Simulation summary

1. isolated Co adatom on Mo(110) under 3% biaxial compressive strain: GGA-PBEsol (remark: the same calculation in r2SCAN+rVV10 missed its lab check on metal adatoms; functionals disagree on its spin) adsorption energy relative to the free atom (negative = bound) -5.234 eV
2. reaction AlH2(N(CH3)3)* → AlH2* + N(CH3)3* on Al-terminated D023-ZrAl3(110): rev-vdW-DF2 (remark: this method missed its lab check) ETS − EIS, with the adsorbed reactant as initial state 0.63 eV
3. silicon carbide (SiC) in P6_3mc, V on Si's site at the Si core of the Frank partial of vacancy type, 4H polytype, Burgers vector 1/4[0001], line along ⟨11-20⟩, fault plane (0001), lowest core structure found, one defect per 12.3 Å of line: dielectric-dependent r²SCAN hybrid on r²SCAN geometries (remark: the same calculation in r2SCAN missed its lab check in Si) binding energy to the dislocation in charge state 0 (positive = attractive) 1.21 eV
4. Ge at an Cu site in a-Cu50Zr50, mean over sites: PBEsol on r²SCAN geometries (remark: not checked against measurements; a learned potential made the glass) substitutional formation energy referenced to bulk Ge and bulk Cu -1.31 eV
5. ditantalum nitride (Ta2N) in P-31m, vacancy-mediated migration of rhodium, on Ta's site, paired with a vacancy of Ta, rich limits set by the pure elements or spontaneous vacancies, ignoring other compounds: PBEsol on r²SCAN geometries (remark: the same calculation in r2SCAN missed its lab check; diffusion in real samples may be far faster) activation energy of diffusion with equilibrium vacancies, Ta-rich 5.67 eV, activation energy of diffusion with equilibrium vacancies, N-rich 4.08 eV
6. amorphous oxide of In and Ga in the atomic ratio 2:1, O atom (bonded to 4 In; 2.79 Å from the defect) at an O vacancy holding two H (charge 0; as two H on metals; the missing O was bonded to 2 In and 2 Ga; nearest metals Ga at 2.0 Å, Ga at 2.0 Å, In at 2.6 Å, In at 2.6 Å and Ga at 3.5 Å): LAK on r²SCAN geometries (remark: such values missed their lab check; a learned potential made the glass) electric quadrupole coupling constant C_Q of the O-17 nucleus 2.24 MHz
7. single Rh atom adsorbed at the B step edge (triangular microfacet) of Hf(0001): transition-state theory on r²SCAN+rVV10 with PBEsol's prefactor (remark: this method missed its lab check on barriers; the program warned about an electronic state; the slab's magnetism may be an artefact) terrace hopping rate per path at 25 °C 1.3e+08 s⁻¹, terrace hopping rate per path at 100 °C 9.8e+08 s⁻¹, terrace hopping rate per path at 250 °C 9.8e+09 s⁻¹, terrace hopping rate per path at 400 °C 3.5e+10 s⁻¹
8. Si2H6* dissociation to SiH3SiH2* + H* on the Ti5Si3(0001) surface exposing both Si and Ti: optB88-vdW//rev-vdW-DF2 (remark: the same calculation in rev-vdW-DF2 missed its lab check; the program warned about an electronic state; the barrier may be too low, as DFT didn't follow the whole path; it probably has a faster way to split) ETS − EIS, with the adsorbed reactant as initial state 0.29 eV, apparent activation barrier, referenced to the gas-phase reactant -2.13 eV
9. gaseous AlCl2(NC4H8), name: dichloro(pyrrolidino)aluminium: binary-encounter-Bethe (BEB) theory on Hartree-Fock orbitals with an ωB97M-V threshold (remark: this method missed its lab check) total electron-impact ionization cross section at the peak 20.2 Å²
10. Ru2Al3 in I4/mmm, vacancy-mediated migration of rhodium, on Ru's site, paired with a vacancy of Ru: PBEsol on r²SCAN geometries (remark: the same calculation in r2SCAN missed its lab check; an upper bound) diffusion activation energy at constant vacancy concentration 3.15 eV
11. O penetration into CoSi(100) (Co/Si termination), the most weakly bound atom of an adsorbed layer of 5.1 O atoms/nm² (4 per cell), with the others left on the surface, from its most stable site up to 2.15 Å deep to that 2.15 to 4.3 Å deep: rev-vdW-DF2 (remark: not checked against measurements; magnetic, but relaxed without spin; not the effective barrier, as the route passes a lower minimum that would trap the atom) saddle-point energy relative to the initial site, ZPE not included 2.21 eV
12. an O vacancy with added N near the interface of amorphous ZrO2 on amorphous SiO2, 1.2 Å into the amorphous ZrO2 from interface 1: HISS (remark: one site in one model; the defect moves or rebonds away from this site; includes a wider rearrangement of the stack; not checked against measurements) energy required to remove the N atom to a free neutral atom at fixed defect charge +1 3.92 eV
13. ordered Hf0.5Zr0.5O2 in Pc, fluorine replacing oxygen paired with silicon replacing hafnium, polar orthorhombic phase, Hf and Zr in alternate (001) planes, charge 0, spin 1/2, on the O site with 2 Hf and 1 Zr at a mean 2.11 Å, about C1 symmetry, nucleus: O with 1 Si at 1.72 Å, 2 Zr at 2.28 to 2.30 Å and 1 Hf at 2.34 Å, 1.72 Å from the atom with the most spin: DD-PBE0 on HSE06 geometries (remark: this charge is never the stable one) isotropic hyperfine parameter a for ¹⁷O -59.2 MHz, ¹⁷O dipolar hyperfine coupling T (A∥ = a_iso + 2T) -7.92 MHz, quadrupolar coupling constant χ of oxygen-17 -2.93 MHz, spin density integrated over the atom's Voronoi cell 0.053 electrons
14. borosilicate glass with a 4:15 molar ratio of boron to silicon (model composition Si30B8O72), reaction Si-O + NH3 → Si-NH2 + H-O of one molecule with one Si-O bond, at one 1.63 Å bond picked for a low transition state and for a low product, with the attacked Si bonded to 4 O, and the leaving O to 1 B and 1 Si at an angle of 137° to the bond: r²SCAN+rVV10 (remark: this method missed its lab check on reaction energies; the glass is a bond-switching model) change in Gibbs free energy on reaction at 1 bar per gaseous species and 25 °C 0.21 eV, change in Gibbs free energy on reaction at 1 bar per gaseous species and 400 °C 0.84 eV, change in Gibbs free energy on reaction at 1 bar per gaseous species and 900 °C 1.63 eV
15. baddeleyite-type hafnium dioxide, scandium replacing hafnium paired with titanium replacing hafnium, charge 0, spin 1/2, about C1 symmetry, nucleus: O with 2 Hf at 2.15 to 2.23 Å and 1 Sc at 2.19 Å, with the most spin: r²SCAN on HSE06 geometries (remark: a lower, rearranged state exists; in a test radical the isotropic part was over 25% off the all-electron value) isotropic hyperfine parameter a for ¹⁷O -79.3 MHz, ¹⁷O dipolar hyperfine coupling T (A∥ = a_iso + 2T) -101 MHz
16. the gas-phase oxidative addition Ru(C2H5)Cp(CO) + PH3 → RuH(C2H5)(PH2)Cp(CO): PBE0-D3(BJ)//ωB97X-D3(BJ) (remark: the same calculation in ωB97M-V missed its lab check on activation energies) enthalpy of activation at 298 K (singlet pathway, from separated reactants) -3.4 kJ mol⁻¹
17. Cu2O (111) surface, no adsorbates, reaction Cu* + H(Me2amd)(g) → Cu vacancy holding 1 H + Cu(Me2amd)(g) (Me2amd = N,N'-dimethylacetamidinate) at a top Cu atom (originally bonded to 1 O), 1.24 nm² cell: HSE06-D3(BJ)//r²SCAN+rVV10 (remark: r2SCAN+rVV10 missed its lab check on which materials etch; its electronic state is in doubt) overall ΔE per removed atom 3.30 eV
18. amorphous oxide of Ga and Zn in the atomic ratio 2:1, O atom (of a hydroxyl; neighbours Ga at 1.89 Å (which has 5 O); H at 0.963 Å; 0.96 Å from the defect) at interstitial H (charge -1; as a hydroxyl; nearest metals Ga at 2.4 Å, Zn at 2.7 Å, Ga at 2.8 Å, Ga at 3.0 Å and Ga at 3.0 Å): HSE06 on r²SCAN geometries (remark: such values missed their lab check; a learned potential made the glass; metals trap two of the electrons) electric quadrupole coupling constant C_Q of the O-17 nucleus -7.56 MHz, electric field gradient asymmetry parameter 0.61
19. the aqueous cleavage of the Ga-N bond of Ga(NH2)2(NH3)-NHGa(NH2)2(NH3) (a cluster model of GaN) by HF with H3O⁺, 3 further explicit waters, etchant at 1 mol/L, its parts already together, a path on which the metal first binds the new group: ωB97M-V/C-PCM//B3LYP-D4 (remark: this method missed its lab check; the metal has fewer neighbors than in many solids, so may react far more easily than its film; the metal may hold too few waters; ωB97M-V's barriers on metals are below measured ones; forms with a further bridge, which can be much lower, were left out) ΔG‡ at 25 °C (maximum rise in G from the reactants or any prior minimum) 69.8 kJ mol⁻¹, lg(k/s⁻¹) per bond from Eyring theory at 25 °C and c(preassociated etchant) = 1 mol/L 0.6
20. cubic aluminum arsenide, interstitial phosphorus atom: r²SCAN (remark: the guest may have taken a host atom's site) nearest-neighbour distance dNN of P (neighbour: Al), charge +3 2.43 Å
21. amorphous oxide of In and Zn in the atomic ratio 1:5, Zn atom (bonded to 4 O; 3.90 Å from the defect) at an O vacancy holding one H (charge +1; as H on metal; the missing O was bonded to 4 Zn; nearest metals Zn at 1.9 Å, Zn at 2.0 Å, Zn at 2.1 Å, Zn at 2.1 Å and Zn at 3.5 Å): r²SCAN (remark: not checked against measurements; a learned potential made the glass; without the cell's charged background, about 0.2 eV higher per unit of positive charge; with the core hole its sign may differ) initial-state Zn 1s binding energy relative to the average for zinc in the defect-free film -0.03 eV, initial-state Zn 1s core-level binding energy shift relative to the same atom in the defect-free structure -0.10 eV
22. Ge–Si scission in SiGe by F⁻(aq) with NH4⁺(aq) (cluster model: Ge(SiH3)3-SiH3), 3 further explicit waters, etchant at 1 mol/L, its parts already together, an alternative to the lowest path found, direct path with no adduct: LC-ωPBE-D3(BJ)/SMD//B3LYP-D4 (remark: this method missed its lab check; ωB97M-V's barriers for Ge and SiGe are far above those from measured etch rates) ΔG‡ at 25 °C (maximum rise in G from the reactants or any prior minimum) 211.9 kJ mol⁻¹
23. amorphous oxide of In and Zn in the atomic ratio 1:1, In atom (with a share of the trapped electrons; neighbours O at 2.23, 2.27, 2.29 and 2.31 Å; nearest metal Zn at 2.93 Å; 1.93 Å from the defect) at an O vacancy with one H 2.3 Å away (charge -1; as H on metal; the missing O was bonded to 1 In and 3 Zn; the metals nearest to the vacant site are In at 1.9 Å, Zn at 2.0 Å, Zn at 2.2 Å, Zn at 2.2 Å and In at 3.0 Å): HSE06 ΔSCF on r²SCAN geometries (remark: not checked against measurements; a learned potential made the glass; it may ionize in a larger cell; metals trap two of the electrons, and in HSE06 such forms are almost never as stable as charge +1; without the cell's charged background, about 0.2 eV higher per unit of positive charge) In 3d chemical shift in binding energy, referenced to the average of all In sites in the defect-free film -0.64 eV
24. OH on Se's site in free-standing monolayer SnSe (puckered): r²SCAN+rVV10 + spin-orbit coupling (remark: one charge is never the lowest in HSE06 (negative U); such values missed their lab check) (0/+1) level relative to the valence band maximum 0.93 eV, (0/+1) level's depth below the conduction band minimum 0.37 eV, charge-state transition energy E(+1/0) on the absolute vacuum scale -3.71 eV, (-1/0) level relative to the valence band maximum 0.78 eV, (-1/0) level's depth below the conduction band minimum 0.52 eV, charge-state transition energy E(0/-1) on the absolute vacuum scale -3.86 eV